r²SCAN predicts that orthorhombic Ag2Au4Bi (Cmcm, No. 63) has a current spin polarization P (majority minus minority) of 0.00 %, a smallest unscreened plasma frequency for any polarisation direction of 5.36 eV, an intraband plasma frequency maximised over crystal directions of 6.38 eV, a resistivity–mean free path product of 13.1 10⁻¹⁶ Ω m², a ρλ along the best axis of 11.3 10⁻¹⁶ Ω m² and a (ρλ)_max (worst axis) of 15.7 10⁻¹⁶ Ω m².

r²SCAN+rVV10 gives InSn3 (Pm-3m) a current spin polarization P (majority minus minority) of 0.00 %, an rms electron velocity at the Fermi level of 14.63 10⁵ m/s, a smallest unscreened plasma frequency for any polarisation direction of 9.94 eV, a resistivity–mean free path product of 7.7 10⁻¹⁶ Ω m², a ρλ along the best axis of 7.7 10⁻¹⁶ Ω m² and a (ρλ)_max (worst axis) of 7.7 10⁻¹⁶ Ω m².

r²SCAN predicts that rhombohedral ordered Mg0.25Zn0.75Au (R-3m, No. 166) has a current spin polarization P (majority minus minority) of 0.00 %, a smallest unscreened plasma frequency for any polarisation direction of 8.06 eV, an intraband plasma frequency maximised over crystal directions of 8.68 eV, a resistivity–mean free path product of 9.7 10⁻¹⁶ Ω m², a ρλ along the best axis of 9.3 10⁻¹⁶ Ω m² and a (ρλ)_max (worst axis) of 10.8 10⁻¹⁶ Ω m².

r²SCAN predicts that tetragonal Cu4Au7Ge (P4/mmm, No. 123) has a current spin polarization P (majority minus minority) of 0.00 %, a smallest unscreened plasma frequency for any polarisation direction of 6.56 eV, an intraband plasma frequency maximised over crystal directions of 6.92 eV, a resistivity–mean free path product of 10.7 10⁻¹⁶ Ω m², a ρλ along the best axis of 10.3 10⁻¹⁶ Ω m² and a (ρλ)_max (worst axis) of 11.6 10⁻¹⁶ Ω m².

r²SCAN predicts that rhombohedral In3SnO6 (R-3, No. 148) has a current spin polarization P (majority minus minority) of 0.00 %, a smallest unscreened plasma frequency for any polarisation direction of 3.51 eV, an intraband plasma frequency maximised over crystal directions of 3.62 eV, a resistivity–mean free path product of 34.8 10⁻¹⁶ Ω m², a ρλ along the best axis of 34.2 10⁻¹⁶ Ω m² and a (ρλ)_max (worst axis) of 36.1 10⁻¹⁶ Ω m².

r²SCAN gives orthorhombic LiAu2Sb (Pmmn, No. 59) a current spin polarization P (majority minus minority) of 0.00 %, a smallest unscreened plasma frequency for any polarisation direction of 3.15 eV, an intraband plasma frequency maximised over crystal directions of 4.16 eV, a resistivity–mean free path product of 27.4 10⁻¹⁶ Ω m², a ρλ along the best axis of 23.1 10⁻¹⁶ Ω m² and a (ρλ)_max (worst axis) of 34.8 10⁻¹⁶ Ω m².

r²SCAN predicts that Ti3Ni20B6 (Fm-3m) has a current spin polarization P (majority minus minority) of 0.00 %, a smallest unscreened plasma frequency for any polarisation direction of 2.45 eV, an intraband plasma frequency maximised over crystal directions of 2.45 eV, a resistivity–mean free path product of 15.7 10⁻¹⁶ Ω m², a ρλ along the best axis of 15.7 10⁻¹⁶ Ω m² and a (ρλ)_max (worst axis) of 15.7 10⁻¹⁶ Ω m².

r²SCAN predicts that rhombohedral YZrN2 (R-3m, No. 166) has a current spin polarization P (majority minus minority) of 0.00 %, a smallest unscreened plasma frequency for any polarisation direction of 5.93 eV, an intraband plasma frequency maximised over crystal directions of 6.37 eV, a resistivity–mean free path product of 12.2 10⁻¹⁶ Ω m², a ρλ along the best axis of 11.0 10⁻¹⁶ Ω m² and a (ρλ)_max (worst axis) of 12.9 10⁻¹⁶ Ω m².

r²SCAN+rVV10 predicts that rhombohedral PbBi3 (R-3m, No. 166) has a current spin polarization P (majority minus minority) of 0.00 %, an rms electron velocity at the Fermi level of 15.04 10⁵ m/s, a smallest unscreened plasma frequency for any polarisation direction of 10.05 eV, a resistivity–mean free path product of 7.5 10⁻¹⁶ Ω m², a ρλ along the best axis of 7.4 10⁻¹⁶ Ω m² and a (ρλ)_max (worst axis) of 7.5 10⁻¹⁶ Ω m².

r²SCAN+rVV10 gives Y3InTe2 (Immm) a current spin polarization P (majority minus minority) of 0.00 %, an rms electron velocity at the Fermi level of 5.73 10⁵ m/s, a smallest unscreened plasma frequency for any polarisation direction of 2.08 eV, a resistivity–mean free path product of 44.4 10⁻¹⁶ Ω m², a ρλ along the best axis of 37.5 10⁻¹⁶ Ω m² and a (ρλ)_max (worst axis) of 62.6 10⁻¹⁶ Ω m².

r²SCAN+rVV10 predicts that cubic CuBe (Pm-3m, No. 221) has a current spin polarization P (majority minus minority) of 0.00 %, an rms electron velocity at the Fermi level of 12.16 10⁵ m/s, a smallest unscreened plasma frequency for any polarisation direction of 9.75 eV, a resistivity–mean free path product of 6.3 10⁻¹⁶ Ω m², a ρλ along the best axis of 6.3 10⁻¹⁶ Ω m² and a (ρλ)_max (worst axis) of 6.3 10⁻¹⁶ Ω m².

r²SCAN gives rhombohedral TaNbO3F3 (R3m, No. 160) a current spin polarization P (majority minus minority) of 0.00 %, a smallest unscreened plasma frequency for any polarisation direction of 0.89 eV, an intraband plasma frequency maximised over crystal directions of 3.32 eV, a resistivity–mean free path product of 29.2 10⁻¹⁶ Ω m², a ρλ along the best axis of 20.2 10⁻¹⁶ Ω m² and a (ρλ)_max (worst axis) of 270.9 10⁻¹⁶ Ω m².